DFT results

PBE predicts that a Zr_Y center in YSc2AlN4 [R3m, rhombohedral] (1/4 substitution) has a computed energy gap between occupied and unoccupied states of 0.000 eV.
LDA predicts that WSTe [P-6m2, hexagonal] (-1.2% biaxial strain in the (0001) plane) has a computed energy gap between occupied and unoccupied states of 0.000 eV.
PBE gives a v_Al[0] center (site 3 of 3) in ordered Ba0.5Sr0.5Al4 [C2/m, monoclinic] (30-atom supercell) a computed energy gap between occupied and unoccupied states of 0.000 eV.
PBE0@PBE gives a v_O[0] center (site 2 of 4) in CaZrTa2O8 [C2, monoclinic] (24-atom supercell) a computed energy gap between occupied and unoccupied states of 2.634 eV.
LDA predicts that a neutral C vacancy in BaC2N2S2 [C2/c] (28-atom cell) has a computed energy gap between occupied and unoccupied states of 0.889 eV.
LDA predicts that an Al_Si center (site 5 of 6) in ordered Ge0.4Si0.6 [R3m, rhombohedral] (1/24 substitution) has a computed energy gap between occupied and unoccupied states of 0.000 eV.
PBEsol predicts that a neutral Hg-on-Te antisite (next to 3 Cd and 1 Hg) in CdHgTe2 [R3m] (28-atom cell) has a computed energy gap between occupied and unoccupied states of 0.161 eV.
PBE predicts that N substituting for S (site 2 of 4) in SnPtS4 [P3m1] (25% N) has a computed energy gap between occupied and unoccupied states of 0.000 eV.
HSE03 predicts that a N_C center in a sheet of C (1/32 substitution) has a computed energy gap between occupied and unoccupied states of 0.000 eV.
PBEsol predicts that a v_In[0] center in chalcopyrite CuInSe2 (32-atom supercell) has a computed energy gap between occupied and unoccupied states of 0.000 eV.
PBE0@PBE gives a N_O center (next to 3 Ga) in GaAlO3 [Cm, monoclinic] (8.33% N substitution) a computed energy gap between occupied and unoccupied states of 3.542 eV, a total spin moment ms of the cell of 1 μ_B and a maximum site-projected spin moment of 0.293 μ_B.
PBE gives an As_In[0] center (next to 3 As and 1 P) in In3PAs2 [P3m1, trigonal] (24-atom supercell) a computed energy gap between occupied and unoccupied states of 0.000 eV.
LDA gives RbPb2PBr2 [P-6m2, hexagonal] a computed energy gap between occupied and unoccupied states of 0.148 eV.
LDA predicts that a Sb_S center (site 1 of 2) in Sn3S2Se4 [Cm, monoclinic] (1/6 substitution) has a computed energy gap between occupied and unoccupied states of 0.000 eV.
PBE predicts that a neutral O vacancy in Tl2O3 [R-3c] (30-atom cell) has a computed energy gap between occupied and unoccupied states of 0.000 eV.
PBE+D3(BJ) predicts that ordered InP0.5As0.5 [P-4m2, tetragonal] has a computed energy gap between occupied and unoccupied states of 0.000 eV.
PBE+D3(BJ) predicts that V substituting for Sn in SnPtS3Se [Pm] (1 in 4) has a computed energy gap between occupied and unoccupied states of 0.000 eV.
HSE06@PBE predicts that N substituting for O (site 2 of 4) in GeSi3O8 [C2] (6.25% N) has a computed energy gap between occupied and unoccupied states of 3.067 eV, a total spin moment ms of the cell of 1 μ_B and a maximum site-projected spin moment of 0.296 μ_B.
PBEsol gives a v_As[0] center in ordered AlAs0.5Sb0.5 [P-4m2, tetragonal] (32-atom supercell) a computed energy gap between occupied and unoccupied states of 0.000 eV.
LDA (VWN) gives ZrSnS4 [P2/m, monoclinic] a computed energy gap between occupied and unoccupied states of 0.000 eV.
PBEsol predicts that Cd substituting for Al in AlIn3N4 [P-43m] (1 in 4) has a computed energy gap between occupied and unoccupied states of 0.000 eV.
B3LYP gives a B_i[0] center in antifluorite Mg2Ge (24-atom supercell) a computed energy gap between occupied and unoccupied states of 0.000 eV.
PBEsol predicts that Sb substituting for Se in trigonal Se [P3221] (under +1.6% of biaxial strain in the (0001) plane, 11.1% Sb) has a computed energy gap between occupied and unoccupied states of 0.000 eV.
HSE06@PBE gives an As_P center in TlPbPS4 [Pnma, orthorhombic] (1/4 substitution) a computed energy gap between occupied and unoccupied states of 2.223 eV.
PBEsol gives a C_N center (site 2 of 3) in In3GaN3As [Cm, monoclinic] (biaxially strained by +1% in the ordered crystal's own (11-20) plane, 1 out of 12) a computed energy gap between occupied and unoccupied states of 0.000 eV.
PBE gives zinc-blende InN a computed energy gap between occupied and unoccupied states of 0.000 eV.
LAK gives ordered Sn0.25Ge0.375Si0.375 [Pm, monoclinic] a computed energy gap between occupied and unoccupied states of 0.125 eV.
PBE predicts that a neutral W vacancy in WMoSe2Te2 [P-6m2] (24-atom cell) has a computed energy gap between occupied and unoccupied states of 0.000 eV.
PBEsol predicts that a v_Ge[0] center (site 2 of 5) in ordered Si0.5Ge0.5 [Imm2, orthorhombic] (30-atom supercell) has a computed energy gap between occupied and unoccupied states of 0.000 eV.
PBE predicts that a v_Te[0] center (next to 6 Ge) in ScGe2SbTe5 [P3m1, trigonal] (36-atom supercell) has a computed energy gap between occupied and unoccupied states of 0.314 eV.
HSE06 gives an As_Se center in a sheet of WSeS (14.3% As substitution) a computed energy gap between occupied and unoccupied states of 0.000 eV.
HSE06 predicts that a Si_Ga center (next to 1 As and 3 P) in Ga3PAsSb [P3m1, trigonal] (1/12 substitution) has a computed energy gap between occupied and unoccupied states of 0.000 eV.